DFT results

| formula | functional | remark | result |
|---|---|---|---|
| P4/mmm CoPt(001) on P-421m BaSe3(001) | r2SCAN+rVV10 | this method failed a lab check: work of separation | work per unit area to separate the interface into two free surfaces 2.34 J/m2 |
| cadmium germanium arsenide (110) [I-42d]/silver gallium selenide (110) [I-42d] interface, coincidence cell 3 | r2SCAN+rVV10 | - | reversible work per unit area to separate the interface into two free surfaces 0.63 J/m2; distance between the closest film and substrate atoms 2.40 Å; potential step due to the interface dipole -0.17 eV |
| lanthanum aluminate (110) [Pm-3m]/boron nitride (110) [F-43m] interface | r2SCAN+rVV10 | - | work per unit area to separate the interface into two free surfaces 1.62 J/m2; shortest nearest-neighbor distance across the interface 1.53 Å; interfacial dipole shift -2.02 eV |
| SrPd2 (111) [Fd-3m]/ditantalum nitride (0001) [P-31m] interface | r2SCAN+rVV10 | - | work per unit area to separate the interface into two free surfaces 2.99 J/m2; shortest nearest-neighbor distance across the interface 2.72 Å; work function of SrPd2 minus that of Ta2N -1.85 eV |
| Ti3Se4 (10-10) [P63/m]/InGaAs2 (100) [P-4m2] [zincblende (110)] interface | r2SCAN+rVV10 | this method failed a lab check: work of separation | work per unit area to separate the interface into two free surfaces 0.96 J/m2 |
| Ti2AlC (0001) [P63/mmc]/bismuth oxytelluride (103) [I4/mmm] interface | r2SCAN+rVV10 | this method failed a lab check: work of separation | work per unit area to separate the interface into two free surfaces 3.92 J/m2 |
| Pt3Si (11-1) [C2/m]/indium (101) [I4/mmm] interface | r2SCAN+rVV10 | - | work per unit area to separate the interface into two free surfaces 2.65 J/m2; shortest nearest-neighbor distance across the interface 2.66 Å; work function of Pt3Si minus that of In 1.26 eV |
| beryllium oxide (11-20) [P63mc]/bismuth orthosilicate (100) [I-43d] interface | r2SCAN+rVV10 | - | work per unit area to separate the interface into two free surfaces 0.69 J/m2; shortest nearest-neighbor distance across the interface 1.58 Å; interfacial dipole shift 0.43 eV |
| dimolybdenum carbide (010) [Pbcn]/Ti8C5 (0001) [R-3m] interface | r2SCAN+rVV10 | - | work per unit area to separate the interface into two free surfaces 5.22 J/m2; shortest nearest-neighbor distance across the interface 2.02 Å; work function of Mo2C minus that of Ti8C5 -0.71 eV |
| interface between nickel (001) and yttrium oxide (110) | r2SCAN+rVV10 | this method failed a lab check: a work of adhesion's change between two substrates | reversible work per unit area to separate the interface into two free surfaces 1.66 J/m2; metal–substrate work of adhesion Wa (not exceeding 2σ_metal) 1.66 J/m2; contact angle (CA) 115 degrees |
| interface between palladium (111) and dimolybdenum nitride (101) | r2SCAN+rVV10 | this method failed its lab check | reversible work per unit area to separate the interface into two free surfaces 3.54 J/m2; metal–substrate work of adhesion Wa (not exceeding 2σ_metal) 3.54 J/m2 |
| zirconium silicon sulfide (001) [P4/nmm]/iridium oxide (110) [P42/mnm] interface | r2SCAN+rVV10 | - | work per unit area to separate the interface into two free surfaces 0.90 J/m2; shortest nearest-neighbor distance across the interface 1.66 Å; work function of ZrSiS minus that of IrO2 -1.25 eV |
| aluminum niobate (001) [C2/m]/cadmium sulfide (100) [F-43m] interface | r2SCAN+rVV10 | - | work per unit area to separate the interface into two free surfaces 0.50 J/m2; shortest nearest-neighbor distance across the interface 2.38 Å; interfacial dipole shift -0.61 eV |
| P-3m1 Nd2O2Se(01-11) on Pmc21 AlInN2(100) [wurtzite (11-20)] | r2SCAN+rVV10 | - | work per unit area to separate the interface into two free surfaces 1.64 J/m2; shortest nearest-neighbor distance across the interface 1.81 Å; interfacial dipole shift -1.16 eV |
| I4/mmm TaNi2(110) on Fm-3m Ag(111) | r2SCAN+rVV10 | - | work per unit area to separate the interface into two free surfaces 2.89 J/m2; shortest nearest-neighbor distance across the interface 2.58 Å; work function of TaNi2 minus that of Ag 0.40 eV |
| SrHg (110) [Pm-3m]/cobalt aluminate (110) [Fd-3m] interface | r2SCAN+rVV10 | this method failed a lab check: work of separation | work per unit area to separate the interface into two free surfaces 1.24 J/m2 |
| interface between silver (001) and molybdenum mononitride (0001) | r2SCAN+rVV10 | - | reversible work per unit area to separate the interface into two free surfaces 1.82 J/m2; metal–substrate work of adhesion Wa (not exceeding 2σ_metal) 1.82 J/m2; contact angle (CA) 66 degrees; film–substrate separation 1.66 Å |
| Co2MnSi (110) [Fm-3m]/silver (110) [Fm-3m] interface | r2SCAN+rVV10 | - | work per unit area to separate the interface into two free surfaces 2.52 J/m2; shortest nearest-neighbor distance across the interface 2.60 Å; work function of Co2MnSi minus that of Ag 0.49 eV |
| Cu3Au(111) on VB(111) (CrB structure) | r2SCAN+rVV10 | - | reversible work per unit area to separate the interface into two free surfaces 3.23 J/m2; metal–substrate work of adhesion Wa (not exceeding 2σ_metal) 3.23 J/m2; contact angle (CA) 10 degrees; film–substrate separation 1.71 Å |
| nickel disilicide (110) [Fm-3m]/lanthanum aluminate (110) [Pm-3m] interface | r2SCAN+rVV10 | this method failed a lab check: work of separation | work per unit area to separate the interface into two free surfaces 1.55 J/m2 |
| P63/mcm Zr5Si3(10-10) on P-4m2 InGaP2(112) [zincblende (110)] | r2SCAN+rVV10 | this method failed a lab check: work of separation | work per unit area to separate the interface into two free surfaces 2.69 J/m2 |
| AgMg(110) on ZrO2(101) (tetragonal zirconia structure) | r2SCAN+rVV10 | this method failed a lab check: a work of adhesion's change between two substrates | reversible work per unit area to separate the interface into two free surfaces 0.95 J/m2; metal–substrate work of adhesion Wa (not exceeding 2σ_metal) 0.95 J/m2; contact angle (CA) 97 degrees |
| dirhodium phosphide (100) [Fm-3m]/gallium antimonide (100) [F-43m] interface | r2SCAN+rVV10 | this method failed a lab check: work of separation | work per unit area to separate the interface into two free surfaces 3.21 J/m2 |
| Co(0001) on ZnWO4(010) (wolframite structure) | r2SCAN+rVV10 | this method failed a lab check: a work of adhesion's change between two substrates | reversible work per unit area to separate the interface into two free surfaces 1.07 J/m2; metal–substrate work of adhesion Wa (not exceeding 2σ_metal) 1.07 J/m2; contact angle (CA) 126 degrees |
| Ir(001) on AlN(10−10) (wurtzite structure) | r2SCAN+rVV10 | this method failed its lab check | reversible work per unit area to separate the interface into two free surfaces 3.22 J/m2; metal–substrate work of adhesion Wa (not exceeding 2σ_metal) 3.22 J/m2; contact angle (CA) 95 degrees |
| lanthanum oxysulfide (01-11) [P-3m1]/zinc diarsenide (100) [P21/c] interface | r2SCAN+rVV10 | - | work per unit area to separate the interface into two free surfaces 0.57 J/m2; shortest nearest-neighbor distance across the interface 2.03 Å; interfacial dipole shift -1.09 eV |
| interface between nickel monoaluminide (110) and sodium fluoride (110) | r2SCAN+rVV10 | this method failed a lab check: a work of adhesion's change between two substrates | reversible work per unit area to separate the interface into two free surfaces 0.71 J/m2; metal–substrate work of adhesion Wa (not exceeding 2σ_metal) 0.71 J/m2; contact angle (CA) 130 degrees |
| indium antimonide (110) [F-43m]/lead titanate (110) [Pm-3m] interface | r2SCAN+rVV10 | - | work per unit area to separate the interface into two free surfaces 0.58 J/m2; shortest nearest-neighbor distance across the interface 2.02 Å; interfacial dipole shift 0.83 eV |
| F-43m CdTe(110) on R-3c GaBO3(10-11) | r2SCAN+rVV10 | - | work per unit area to separate the interface into two free surfaces 0.18 J/m2; shortest nearest-neighbor distance across the interface 2.02 Å; interfacial dipole shift -0.29 eV |
| interface between silver (001) and C54-structured titanium disilicide (111) | r2SCAN+rVV10 | - | reversible work per unit area to separate the interface into two free surfaces 1.82 J/m2; metal–substrate work of adhesion Wa (not exceeding 2σ_metal) 1.82 J/m2; contact angle (CA) 66 degrees; film–substrate separation 1.77 Å |
| C2/m CuAl(001) on I-42d AgGaS2(101) | r2SCAN+rVV10 | this method failed a lab check: work of separation | work per unit area to separate the interface into two free surfaces 1.53 J/m2 |
| osmium (10-11) [P63/mmc]/ScAlN2 (110) [Pmc21] [wurtzite (10-10)] interface | r2SCAN+rVV10 | this method failed a lab check: work of separation | work per unit area to separate the interface into two free surfaces 3.13 J/m2 |